Formula  Space group  System  Theory  Remark  Result
Li2HgSiS2Se2  Aem2  -  DFT (r2SCAN)  -  hole effective mass m<sub>h</sub>* harmonically averaged over directions 0.693 m₀; total energy with respect to the Fmm2-ordered phase 5.436 meV per atom
TiWNiAl5  P2  +3% uniaxial strain along [010]  DFT-PBEsol  -  R at 589 nm 46.94 %; refractive index at 589 nm 3.451; extinction coefficient κ (λ = 589 nm) 2.491; refractive index at 193 nm 1.547; extinction coefficient κ (λ = 193 nm) 2.876
tellurium dioxide  C2/c, monoclinic  -  HSE06+D3  -  minimum first-shell distance around O 1.905 Å; distance from O to its farthest first-shell neighbor 2.073 Å
RbKAgAs  P2<sub>1</sub>/m, monoclinic  -  DFT (r2SCAN)  -  average volume per atom 31.4 Å^3/atom
V<sub>6</sub>CrMn  Cmmm, orthorhombic  at a pressure of 5 GPa  DFT (r2SCAN)  -  electronic density of states near the Fermi level (within about 0.2 eV) 1.177 states/eV per atom
TaMoIr<sub>6</sub>  P-6m2, hexagonal  -  DFT (r2SCAN)  -  average volume per atom 14.7 Å^3/atom
potassium cerium silver sulfide K₂CeAg₂S₄  C2/m, monoclinic  -4.5% strain applied along the [001] axis  hybrid DFT (HSE06)  doubtful: the pseudopotential, basis or grid may have caused an error  calculated electronic band gap 1.36 eV
Na<sub>2</sub>SrSe<sub>2</sub>  P-3m1, trigonal  (11-20)-plane biaxial strain: -1%  MACE-MPA-0+D3(BJ) (machine-learned potential)  -  average volume per atom 26.6 Å^3/atom